Calculated properties

ScZr$_{2}$TaO$_{8}$(-211) (space group P-1, #2)
functional: DFT-r2SCAN
γ$_{surf}$: 1.2 J m-2

D03 Fe$_{3}$Ni
functional: DFT-r2SCAN
largest site-resolved magnetic moment: 3.05 μ_B
spontaneous magnetization: 2.36 T
magnitude of the spin polarization at the Fermi level: 60 %
FM stabilisation energy against the most favourable competing order: 200 meV per magnetic atom